Calculated properties

Task: estimate the LC-ωPBE result for a C dangling bond (backed by three Si) near the interface of SiO2 on the polar faces of 4H-SiC (model 4) (0.8 Å into the 4H-SiC from interface 2, the C face, (000-1), of 4H-SiC against SiO2, total charge 0, reaction: C• + H2 → C-H + H) (remark: one path at one site in one model; the same calculation in HSE06 missed its lab check).
Answer: initial-state energy, E<sub>IS</sub>, with the lone neutral dangling bond and H<sub>2</sub> in the gas phase as the energy zero 0.25 eV, E<sub>TS</sub> relative to neutral DB + H<sub>2</sub>(g) 0.72 eV, final-state energy on the reaction path, measured from the unreacted neutral dangling bond and isolated H<sub>2</sub> 0.19 eV and total-energy change from separated reactants to separated products 0.01 eV